diantimony pentoxide (Cmcm), nitrogen on the oxygen site (N<sub>O</sub>) (site 3 of 3), substituted fraction x = 1/30 by PBE+D3(BJ) -> cell spin magnetic moment 1 Bohr magnetons, largest on-site spin moment 0.626 Bohr magnetons
AlGaN<sub>2</sub> (P3m1), neutral vacant gallium site (Va<sub>Ga</sub>) (site 3 of 3), calculated in a cell of 48 atoms by DFT (PBE) -> cell spin magnetic moment 3 Bohr magnetons, largest on-site spin moment 0.466 Bohr magnetons
AlGa<sub>2</sub>P<sub>3</sub> (P3m1), neutral vacant aluminum site (Va<sub>Al</sub>) (site 2 of 2), calculated in a cell of 48 atoms by DFT (PBEsol) (remark: doubtful: the moment doesn't fit the electron count, so bands are partly filled on this k-mesh) -> cell spin magnetic moment 0.826 Bohr magnetons, largest on-site spin moment 0.190 Bohr magnetons
YAlO3 (R-3c), Cd substituting for Al, 1 in 8 by DFT (r2SCAN) -> cell spin magnetic moment 1 Bohr magnetons, largest on-site spin moment 0.095 Bohr magnetons